{"formula": "orthorhombic YGdCuO4", "sg": "Cmcm", "xc": "PBEsol", "density [g/cm³]": 7.216, "mean distance to the nearest neighbour [Å]": 2.099, "lattice constant a [Å]": 5.428, "lattice constant b [Å]": 11.68, "lattice constant c [Å]": 5.428, "mean distance from the Y site to its 8 nearest neighbours [Å]": 2.420}